Within RPBE, Ni₂GeSi (P2₁) is found to have a density of electronic states g(E) within roughly 0.2 eV on either side of the Fermi level of 0.360 states/eV per atom.